First-principles data

Within r2SCAN+rVV10, IrNb9S20 (P-1, triclinic) (remark: metallic, and in good metals electrons carry most of the heat) is found to have a ratio of bulk modulus to shear modulus of 1.43, a longitudinal wave speed c_L of 4.16 km s⁻¹, a transverse sound velocity of 2.50 km s⁻¹, a Debye velocity of 2.77 km s⁻¹, a Debye temperature θ_D of 305 K and a lower limit of lattice thermal conductivity of 0.70 W/(m·K). TaNi2Se2S (P21/m) was studied in r2SCAN+rVV10, where its C11 equals 42.4 GPa, its C12 equals 30.3 GPa, its C13 equals 33.3 GPa, its C22 equals 135 GPa, its C23 equals 45.0 GPa and its C33 equals 116 GPa. ScNi4Cu (F-43m) was studied in DFT-r2SCAN, where its bulk modulus B_0 equals 158 GPa. NiAl4 (C2/c) was studied in DFT-r2SCAN, where its 3d-projected local density of states at the Fermi level per eV per nickel atom equals 0.32 and its 3p-projected local density of states at the Fermi level per eV per aluminum atom equals 0.20.